Computed values

According to DFT (r2SCAN), PtAu (R3m) has a formation energy from the elements of 0.0 eV per atom.

According to DFT (r2SCAN), Mg(BF4)I (P42/ncm) has a formation energy from the elements of -2.8 eV per atom.